PbRu2HfO6 in P4/mmm / LDA / density of states at the Fermi level 0.562 states/eV per atom
NbMoSe3S in P3m1, (0001)-plane biaxial strain: +3%, cell clamped out of plane / rev-vdW-DF2 / density of states at the Fermi level 0.568 states/eV per atom / strain-induced change in total energy 23.91 meV/atom / mean in-plane stress σ∥ (positive = tensile) 5.700 GPa
CuZnAlSb2 in Pmmm / PBE / density of states at the Fermi level 0.438 states/eV per atom
CdAuSb in P4/nmm, pressure: 3 GPa / LDA / density of states at the Fermi level 0.253 states/eV per atom